Simulation summary

An In atom (bonded to 6 O at 2.10 to 2.27 Å) in InGaZnO4 in the amorphous state (defect-free, quenched sample 8) was studied in LAK on r2SCAN geometries (remark: such values missed their lab check, which had only other elements; a learned potential made the glass; the sign means little, as η is near 1), where its quadrupole coupling C_Q of ¹¹⁵In equals -146 MHz.